DFT results

Compound  System  Functional  Remark  Result
0°-aligned WS2/WS2 bilayer with both layers on AbA sites  biaxial strain of -2%, stacking sequence read from the bottom up, capital letters denote anions  DFT-LDA  not checked against measurements  energy relative to AbA BcB stacking 58.48 meV per unit cell; interlayer spacing between the facing atomic planes 3.675 Å
bilayer of MoSSe (S-Mo-Se from the bottom) midway between AbA BcB and AbA CaC stacking  site letters run upward through the stack, cations lowercase and anions uppercase  HSE06-D3(BJ) on r²SCAN+rVV10 geometries  not checked against measurements; sensitive to the layer spacing, which this method didn't relax  energy relative to AbA BcB stacking 32.60 meV per unit cell
R-stacked bilayer MoS2 halfway between the AbA BcB and AbA CaC stackings  biaxial strain of -4%, stacking sequence read from the bottom up, capital letters denote anions  optB86b-vdW  not checked against measurements; sensitive to the choice of valence shells  energy relative to AbA BcB stacking 12.79 meV per unit cell; interlayer spacing between the facing atomic planes 3.213 Å
R-stacked bilayer WSe2 halfway between the AbA BcB and AbA CaC stackings  biaxial strain of -4%, stacking sequence read from the bottom up, capital letters denote anions  r²SCAN+rVV10  not checked against measurements  energy relative to AbA BcB stacking 11.86 meV per unit cell; interlayer spacing between the facing atomic planes 3.437 Å
bilayer of WSSe (S-W-Se from the bottom) on MoSSe (S-Mo-Se from the bottom) with its upper layer shifted 1/6 of the cell's long diagonal from AbA AbA stacking  sites lettered from the bottom, anions in capitals, strained to a common lattice, AbA BcB is at 1/3  r²SCAN+rVV10  not checked against measurements  energy relative to AbA BcB stacking 44.59 meV per unit cell; interlayer spacing between the facing atomic planes 3.539 Å; electrostatic potential step (vacuum above minus below) 1409.0 mV